{"formula": "Mo at the coincidence interface of Rh(111) with Ta-terminated WC-type TaN(0001)", "case": "substituting on the most open Rh site, one solute atom per 1.00 nm², matched at 16:13 surface cells, rotated by 13.9°, TaN strained by 1.5% and 1.5%", "xc": "r²SCAN", "remark": "not checked against measurements; an idealized interface, with no sites tried inside the TaN", "dopant or impurity segregation energy, bulk Rh substitutional site as zero (negative if trapped) [eV]": 1.01}
{"formula": "Ag at the Σ9 (114)[1-10] symmetric tilt grain boundary in fcc Rh", "case": "substituting for Rh on the boundary plane, one solute atom per 1.23 nm²", "xc": "r²SCAN", "remark": "this method missed its lab check", "dopant or impurity segregation energy, bulk Rh substitutional site as zero (negative if trapped) [eV]": -0.26}